First-principles data

compound	case	functional	result
monoclinic hafnium oxide	substitutional tin impurity at the hafnium site neighboring a substitutional titanium impurity at the hafnium site (Sn_Hf–Ti_Hf)	PBE0	binding energy (positive if they attract) (Sn_Hf(0) + Ti_Hf(+1) → Sn_Hf–Ti_Hf(+1)) 0.08 eV; binding energy (positive if they attract) (Sn_Hf(0) + Ti_Hf(0) → Sn_Hf–Ti_Hf(0)) 0.04 eV; binding energy (positive if they attract) (Sn_Hf(0) + Ti_Hf(-1) → Sn_Hf–Ti_Hf(-1)) 0.05 eV; binding energy (positive if they attract) (Sn_Hf(-2) + Ti_Hf(-1) → Sn_Hf–Ti_Hf(-3)) -0.15 eV
sapphire (alumina)	substitutional carbon impurity at the aluminum site neighboring an oxygen self-interstitial (C_Al–Oᵢ)	PBE0	binding energy (positive if they attract) (C_Al(+1) + O_i(+1) → C_Al–O_i(+2)) 1.38 eV; binding energy (positive if they attract) (C_Al(+1) + O_i(0) → C_Al–O_i(+1)) 1.04 eV; binding energy (positive if they attract) (C_Al(+1) + O_i(-2) → C_Al–O_i(-1)) 3.59 eV; binding energy (positive if they attract) (C_Al(-1) + O_i(-2) → C_Al–O_i(-3)) 2.50 eV